formula  system  theory  d_min(Cl–Ru), adsorbate Cl to surface Ru [Å]  d_min(Si–Ru), adsorbate Si to surface Ru [Å]  largest Cl-Si bond length inside the adsorbate [Å]  Si–H bond length in the adsorbate [Å]
SiHCl2 adsorbed on Ru/Si-terminated CsCl-type RuSi(110) precovered with 3.1 PF3 per nm²  0.97 nm² cell  rev-vdW-DF2  2.61  2.37  2.21  1.49